Simulation summary

Ba-Ag-Zn-Sn compound Ba2AgZn3Sn4 [P-4m2], neutral barium self-interstitial, relative to the pure elements, supercell of 30 atoms
functional: DFT (PBEsol)
defect formation energy: 3.37 eV

Fe-Co-Ni compound FeCo2Ni2 [I4mm]
functional: PBEsol+DMFT
largest lasting moment of a d shell in the paramagnet: 2.110 μB
largest instantaneous moment of a d shell: 2.548 μB

SnGe2 (tin germanide) [I4_1/amd], aluminum substitutional on tin, 1 out of 10
functional: DFT (PBEsol)
substitution energy: 0.08 eV

In6AuAg2Ni3Pd3 [R3]
functional: hybrid DFT (HSE06)
calculated band gap: 0.00 eV